## YZr3Al8 (space group P3m1)
HSE12s+SOC results
calculated band gap: 0.0 eV

## tetragonal HfTiAg<sub>2</sub> (space group P4mm)
r²SCAN+SOC results
volume: 18 Å³ per atom

## RbCrS2 (space group R3m), +2% biaxial strain in the (10-10) plane, other dimensions held
PBEsol results
magnetic moment: 0.8 μB per atom

## rhombohedral germanium selenide
PET-OMAD-S (machine-learned potential) results
elastic constant C44: 39.28 GPa
highest zone-centre vibration of the computed cell: 142.9 cm⁻¹
Poisson's ratio (Hill average): 0.237
longitudinal speed of sound in a polycrystal: 3.609 km/s
transverse speed of sound in a polycrystal: 2.119 km/s
elastic Debye temperature: 249.5 K

## tetragonal Au<sub>2</sub>MnGeS<sub>4</sub> (space group I-4), in the unit cell of Ag<sub>2</sub>MnGeS<sub>4</sub>
HISS results
calculated band gap: 1.7 eV

## MgZnTe2 (space group P-4m2), 2 + 2 superlattice
rMS-RPBEl results
volume: 32 Å³ per atom

## trigonal MgIr<sub>2</sub>Sn<sub>2</sub> (space group P-3m1)
HSE06 results
calculated band gap: 0.0 eV

## tetragonal Sc<sub>2</sub>Rh<sub>4</sub>CuPtB<sub>2</sub> (space group I4/mmm)
PET-MAD-S 1.6 (machine-learned potential) results
volume: 14 Å³ per atom

## monoclinic Si<sub>2</sub>S<sub>3</sub>O (space group C2)
PBEsol results
volume: 20 Å³ per atom

## tetragonal Al<sub>2</sub>Se<sub>5</sub> (space group I4/m)
r²SCAN+D4 results
mean electronic relative permittivity: 8.183
long-wavelength refractive index (mean over directions): 2.861
birefringence (extraordinary less ordinary index): -0.723

## tetragonal Rb<sub>2</sub>Sc<sub>2</sub>F<sub>4</sub>BrCl<sub>3</sub> (space group I4mm)
HSE06 results
bulk modulus: 42 GPa

## monoclinic Tl<sub>2</sub>ThSnS<sub>4</sub> (space group P2/m)
PBEsol results
remark: doubtful
static dielectric constant: 42

## trigonal Cd<sub>2</sub>ZnSeTe<sub>2</sub> (space group P3m1)
PBEsol results
calculated smallest direct gap: 0.393 eV

## cubic Sc<sub>6</sub>Sn<sub>2</sub>C (space group Fm-3m), in the unit cell of Sc<sub>6</sub>Sn<sub>2</sub>O
r2SCAN results
phonon-limited resistivity at 300 K: 49 μΩ cm

## RbK2I3 (space group P-3m1)
PBEsol results
elastic Debye temperature: 123.0 K

## orthorhombic Rb<sub>3</sub>Li<sub>2</sub>I<sub>5</sub> (space group Immm)
LDA results
calculated band gap: 3.2 eV